Simulation summary

zirconium titanium silicide ZrTiSi2 in Pmn21, #31, neutral Zr_Ti, 32-atom simulation cell by PBEsol → mean outward shift of the defect site's first shell of neighbours 0.051 Å, largest shift of a host atom 0.067 Å
PtPdAlZn intermetallic in Fmmm, #69 by PBE (remark: doubtful: it includes the strain energy of another functional's geometry) → energy of mixing from PtPdZn2 and PtPdAl2 in the Pmmm structure -8.479 meV/atom
YTaO4 in P21 by PBE → lattice constant a 5.199 Å, lattice constant b 5.219 Å, lattice constant c 5.427 Å, density 7.601 g/cm³, mean distance to the nearest neighbour 2.042 Å, β of the conventional cell 97.88 °; vs experimental value: YTaO4 (phase not stated): density 7.5 g/cm³ (Nb-activated phosphor)
Ni2GeSi in P21/m, #11, (010) facet, film thickness 3.4 Å by PBEsol → work function 4.6 eV
Cd5PbSe2S3Te in Cm, #8 by PET-OMat-S+D3(BJ) (machine-learned potential) → volume 29 Å³ per atom
double perovskite WNiSr2O6 in I4/m, #87, N_O (6-fold site), N doping level: 8.33% by r2SCAN → net spin moment of the cell 3.059 μB, largest spin moment on one atom 1.507 μB
Hf2Ta3NbC6 in P2/m, Mo substituting for Ta (site 1 of 2), 1 in 6 by PBEsol → substitution energy 1.6 eV
cesium rubidium hydride CsRb3H4 in Pm-3m, #221, neutral V_Rb, 32-atom simulation cell by PBE+D3(BJ) (remark: doubtful: the moment doesn't fit the electron count, so bands are partly filled on this k-mesh) → net spin moment of the cell 0.877 μB, largest spin moment on one atom 0.106 μB